Simulation summary

dissociative electron capture by gaseous MoF5Cl to give MoF5⁻ and atomic chlorine
functional: ωB97M-V//ωB97X-D3(BJ)
remark: not checked against measurements
thermodynamic threshold (T = 0 K): -1.53 eV

gaseous Mg(NH2)2, name: diamidomagnesium
functional: B2GP-PLYP-D3(BJ)//ωB97X-D3(BJ)
remark: not checked against measurements
IE_v: 8.63 eV
AIE: 8.51 eV
adiabatic electron affinity (AEA): 0.16 eV
vertical detachment energy (VDE) of the anion: 0.71 eV

CH2NC* → CH2* + CN* on the Mo/N-terminated β-Mo2N(001) surface
functional: harmonic transition-state theory on optB88-vdW//rev-vdW-DF2
remark: the same calculation in rev-vdW-DF2 missed its lab check on barriers; the program warned about an electronic state
log₁₀ of the forward rate constant kf (s⁻¹) at 200 °C: 2.4
log₁₀ of the forward rate constant kf (s⁻¹) at 300 °C: 4.4
log₁₀ of the forward rate constant kf (s⁻¹) at 400 °C: 5.8

α-Al2O3 in R-3c, C on Al's site next to C on O's site, charge -3, atom: C with 1 C at 1.25 Å and 1 Al at 2.06 Å, part of the defect
functional: r2SCAN ΔSCF
remark: such values missed their lab check; less sure, as charge may have moved towards the hole
C 1s XPS chemical shift vs. C on the Al site (q = +1): -9.47 eV
final-state contribution to the C 1s core-level shift relative to C on the Al site in charge state +1: -0.29 eV

Si2N2O in the amorphous state, reaction Si-N + H2O → Si-OH + H-N of one molecule with one Si-N bond, at one 1.87 Å bond picked for a low product, with the attacked Si bonded to 1 O and 3 N, and the leaving N to 3 Si at angles of 89° and 153° to the bond, with the molecule beside it, before it reacts
functional: r2SCAN+rVV10
remark: a learned potential made the glass
distance between the attacked Si and the leaving N: 1.87 Å
Si–O_mol distance at the attacked Si: 4.05 Å
d(O_molecule–H_transferred): 0.98 Å
distance between the leaving N and the transferred H: 5.08 Å

OH-terminated amorphous HfO2 (6.7 OH nm⁻²), reaction O-H* + HfCp2Me2 → O-Hf(C5H5)2Me* + CH4 (HfCp2Me2 = bis(cyclopentadienyl)dimethylhafnium) at a full inhibitor layer of butanethiol (bound by BuSH + OH* → C4H9S* + H2O; 3.3 per nm²), less one molecule per cell,, A = 1.19 nm², P = 10 Pa
functional: transition-state theory on HSE06-D3(BJ)//r2SCAN+rVV10
remark: not checked against measurements; from a constrained structure, not a true saddle; one patch of a glass that a learned potential made; the top may be a constrained point on the way into the layer; with estimated vibrations
log10 of the net rate per site in s⁻¹ at 150 °C, for this reaction in the absence of competing ones: 2.3
log10 of the net rate per site in s⁻¹ at 250 °C, for this reaction in the absence of competing ones: 1.4
log10 of the net rate per site in s⁻¹ at 350 °C, for this reaction in the absence of competing ones: 0.7

Si, H_i-Pt_Si, charge +1, Cs symmetry, local vibrational mode: the 2nd highest of 2, mainly a stretch of Si-H
functional: RPBE at r2SCAN's lattice
remark: the structure may be metastable in r2SCAN; may depend on the cell's size and k-points
harmonic frequency: 864 cm^-1

a single Ru adatom on one layer of pseudomorphic Mo on Ta(110)
functional: transition-state theory on PBEsol with r2SCAN+rVV10's prefactor
remark: not checked against measurements; the added element's arrangement is assumed
adatom hop rate per path along the easy diffusion direction at 25 °C: 0.10 s⁻¹
adatom hop rate per path along the easy diffusion direction at 100 °C: 50 s⁻¹
adatom hop rate per path along the easy diffusion direction at 250 °C: 59000 s⁻¹
adatom hop rate per path along the easy diffusion direction at 400 °C: 3e+06 s⁻¹

single Ni adatom on free-standing monolayer h-BN with an H-terminated six-atom ring vacancy (6 rim atoms, one H each)
functional: r2SCAN+rVV10
remark: this method missed its lab check; the atom pulls one of the sheet's from its place
E_sheet + E_free atom − E_sheet+atom at the most stable site: 1.56 eV
transition-state energy for penetration relative to the free atom: -0.91 eV
energy change on moving one Ni atom from the bulk to its most stable site: 3.28 eV
E_f of the penetration transition state (μ_Ni = bulk Ni): 3.94 eV
energy at the global minimum site vs. adatom on the pristine sheet: -0.91 eV
ETS for penetration vs. adatom on the pristine sheet: -0.25 eV

gas-phase reaction MoCl5(SH) → MoCl5 + SH
functional: a collision-limit estimate on ωB97M(2)//PBE0-D3(BJ)
remark: not checked against measurements
log10(k∞,max/s⁻¹) at 200 °C: 7.8
log10(k∞,max/s⁻¹) at 300 °C: 9.6
log10(k∞,max/s⁻¹) at 400 °C: 10.8

gaseous MoF(OH)⁺, quartet, cation of: fluoro(hydroxo)molybdenum
functional: PBE0-D3(BJ)//ωB97X-D3(BJ)
remark: the doublet is spin-contaminated, so the true gap may differ much
doublet–quartet electronic energy gap (ED − EQ): 0.48 eV

Al–I bond scission on Al-terminated Al3Ti(110) (*Al(CH3CH(CH2)CH3)I2 → *Al(CH3CH(CH2)CH3)I + *I)
functional: optB88-vdW//rev-vdW-DF2
remark: the same calculation in rev-vdW-DF2 missed its lab check
ETS − E(gas-phase reactant): -2.10 eV

In3AlAs4 in P-43m, Hf on Al's site, an ordered alloy
functional: HSE06
remark: this method missed its lab check
most positive stable charge: 1 e
lowest stable net charge: 0.00 e

MeSO3H adsorbed on Si0.5Ge0.5(100)-(2×1), with one H on each dimer atom, molecularly adsorbed at 0.82 per nm²
functional: r2SCAN+rVV10
remark: not checked against measurements; one random arrangement of the alloy
E_ads (negative for stable adsorption): -0.45 eV

peroxide O-O bond arising from self-trapping of holes (net charge +2) in InGaZnO4 glass cooled at 270 K ps⁻¹, on atoms within a few Å of an O site at the top of the valence band, originally bonded to Zn at 1.84 Å, Ga at 1.89 Å, Zn at 1.92 Å
functional: HSE06
remark: a learned potential made the glass; not checked against measurements, and a related check on crystals missed; one site in one model
E_CBM - E(2+/0): 1.65 eV
E(2+/0) - E_VBM: 0.88 eV

gas-phase reaction Ir(EtCp)(cod) → Ir(EtCp) + cod, cod: 1,5-cyclooctadiene
functional: a collision-limit estimate on PBE0-D3(BJ)
remark: not checked against measurements
log10(k∞,max/s⁻¹) at 200 °C: -33.0
log10(k∞,max/s⁻¹) at 300 °C: -23.3
log10(k∞,max/s⁻¹) at 400 °C: -16.6

β-Si3N4(0001) surface with 6.0 OH/nm² and 6.0 NH/nm², ordered monolayer of the silanetriol C6H8O3Si (O-H* + R-Si(OH)3 → O-Si(OH)2R* + H2O, R = phenyl), 2 × 10¹⁴ molecules/cm², 1 per cell
functional: BEEF-vdW on rev-vdW-DF2 geometries
remark: this kind of calculation missed its lab check; such changes were mostly too negative; the silanes aren't cross-linked
coating-induced vacuum level shift without band bending: -1.99 eV

aqueous-phase scission of the molybdenum–oxygen bond in MoO2(OH)-OMoO2OH (a molecular model for MoO3) by the F⁻ ion, 3 added explicit waters, c(etchant) = 1 mol/L, via initial addition of the new group to the metal
functional: LC-ωPBE-D3(BJ)/SMD//B3LYP-D4
remark: this method missed its lab check; the change with temperature is unreliable; the vibrations don't confirm a saddle; the metal has fewer neighbors than in many solids, so may react far more easily than its film; the metal may hold too few waters; ωB97M-V's barriers on metals are below measured ones; forms with a further bridge, which can be much lower, were left out
log10 of the reaction rate per bond in 1/s from the Eyring equation at 80 °C with 1 M etchant: 9.0

the reaction cyclo[CH(CH3)CH2CH2CH2CH2]* → cyclo[C(CH3)CH2CH2CH2CH2]* + H* on Pt(111)
functional: harmonic transition-state theory on RPBE//rev-vdW-DF2
log10 of the reverse reaction rate per site in s⁻¹ at unit coverages and 300 °C: 6.7
log10 of the reactive sticking probability at 300 °C: -16.7

substitutional C on the O site in freestanding BiOCl monolayer
functional: dielectric-dependent range-separated hybrid r2SCAN
remark: such values missed their lab check
E(2+/2-) - E_VBM: 2.71 eV
E_CBM - E(2+/2-): 2.22 eV
defect level ε(+2/-2) with respect to the vacuum level: -6.10 eV

H interstitial in 10:1:1 (In:Ga:Zn) amorphous In-Ga-Zn oxide, sample #7 (177 atoms), Fermi level at the CBM, relative to ½H2
functional: r2SCAN
remark: a learned potential made the glass; the activation energy is too high, to judge by measurements
E_form,min + E_mig (long-range), charge +1: -0.28 eV

amorphous In-Zn oxide (In:Zn = 1:3), O atom (neighbours Zn at 1.94 Å (which has 4 O), Zn at 1.96 Å (3 O), Zn at 2.16 Å (5 O), In at 2.27 Å (6 O); 2.52 Å from the defect) at an O vacancy (charge +2; the missing O was bonded to 1 In and 3 Zn; nearest metals Zn at 2.1 Å, In at 2.2 Å, Zn at 2.3 Å, Zn at 2.4 Å and In at 3.4 Å)
functional: LAK on r2SCAN geometries
remark: such values missed their lab check; a learned potential made the glass; includes a lasting rearrangement of the glass
electric quadrupole coupling constant C_Q of the O-17 nucleus: 3.41 MHz
EFG tensor asymmetry: 0.60

reaction Rh(cyclo[CH2CH2CHCHCH2CHCHCH])(EtCp)* → Rh(EtCp)* + cyclo[CH2CH2CHCHCH2CHCHCH]* on Rh(211)
functional: harmonic transition-state theory on optB88-vdW//rev-vdW-DF2
remark: the same calculation in rev-vdW-DF2 missed its lab check on barriers; close to its periodic image, so may depend on the cell's size; the barrier may be far too high, as the path may not begin at the reactant's lowest pose
log₁₀ of the forward rate constant kf (s⁻¹) at 200 °C: 5.2
log₁₀ of the forward rate constant kf (s⁻¹) at 300 °C: 6.7
log₁₀ of the forward rate constant kf (s⁻¹) at 400 °C: 7.7
log10 of the reverse reaction rate per site in s⁻¹ at unit coverages and 300 °C: -2.1

cubic PdAl2 in #225, crystal structure from r2SCAN
functional: r2SCAN + Boltzmann transport with a constant mean free path
remark: not checked against measurements
transverse orbital magnetoresistance ratio averaged over three axes for field times mean free path of 100 T nm: 0.43 %
transverse orbital magnetoresistance ratio averaged over three axes for field times mean free path of 1000 T nm: 15 %
ordinary (orbital) longitudinal magnetoresistance averaged over three axes at a field–mean-free-path product of 100 T nm: 0.27 %
ordinary (orbital) longitudinal magnetoresistance averaged over three axes at a field–mean-free-path product of 1000 T nm: 8.8 %

bare Ru(0001), reaction [C4H7O]* + Hf(MeCp)2Me(OMe) → Me* + [C4H7O]Hf(MeCp)2(OMe)* (Hf(MeCp)2Me(OMe) = methoxo(methyl)bis(methylcyclopentadienyl)hafnium) at a full inhibitor layer of butanal (bound by butanal → C4H7O* + ½ H2; 3.8 per nm²), 1.57 nm² cell
functional: optB88-vdW//r2SCAN+rVV10
remark: not checked against measurements; a product has no bond to the surface, and might desorb
E(adsorbed products) − E(separated reactants): -1.28 eV

cubic NiSi2 in #225, Al_i
functional: RPBE + defect scattering theory
remark: not checked against measurements; the real crystal may never be dilute in its defects
specific residual resistivity (dilute limit): 4.79 μΩ cm per at.%

the gas-phase reaction [Lu(OH)3]2 → 2 Lu(OH)3
functional: a collision-limit estimate on ωB97M(2)//PBE0-D3(BJ)
remark: not checked against measurements
log10(k∞,max/s⁻¹) at 200 °C: -14.1
log10(k∞,max/s⁻¹) at 300 °C: -8.4
log10(k∞,max/s⁻¹) at 400 °C: -4.4

Al(N(CH3)2)F* and F* formation from Al(N(CH3)2)F2* on the CoAl(110) surface terminated by aluminum and cobalt
functional: r2SCAN+rVV10//rev-vdW-DF2
remark: this method puts whole depositions too far uphill; the slab's lower magnetic state isn't used
reaction energy with each species adsorbed separately: 0.60 eV

SiO2 in the amorphous state, reaction Si-O + HCl → Si-Cl + H-O of one molecule with one Si-O bond, single reaction site picked for a low TS: breaking bond 1.62 Å, first shell of attacked Si 4 O, first shell of leaving O 2 Si, angle at leaving atom 128°
functional: r2SCAN+rVV10
remark: a learned potential made the glass; the highest of 2 saddles; rough, as the saddle's unstable mode wasn't resolved; a higher saddle may lie on the way
zero-point vibrational energy (ZPVE) correction to the saddle-point energy relative to the free molecule and the gas-free glass: 0.13 eV

the reaction HiPr-amd* → iPr-amd* + H* on Si-terminated CoSi2(111), HiPr-amd: N,N'-diisopropylacetamidine, iPr-amd: N,N'-diisopropylacetamidinate
functional: optB88-vdW//rev-vdW-DF2
remark: the same calculation in rev-vdW-DF2 missed its lab check; the barrier may be too low, as DFT didn't follow the whole path
activation energy from the adsorbed reactant: 0.90 eV
ETS − E(gas-phase reactant): -0.77 eV

clean Mo(110) surface, C atom (bonded to 2 O and C, and to Mo of the surface) of intact adsorbed CF3COOH, areal coverage of 0.89 per square nanometer
functional: RPBE ΔSCF on r2SCAN+rVV10 geometries
remark: not checked against measurements
ΔBE(C 1s) vs. C bonded to 2 O and C in CF3COOH(g) after adding Φ of the adsorbate-free surface: -4.96 eV

the gas-phase reaction Ir(MeCp)(chd) + H2O → Ir(OH)(chd) + MeCpH, chd: 1,3-cyclohexadiene
functional: r2SCAN-D4//PBE0-D3(BJ)
remark: not checked against measurements; the saddle lies below the separated products; the barrier from the reactants' complex may be much higher
enthalpy of activation at 298 K (one step, relative to separated reactants): 122.6 kJ mol⁻¹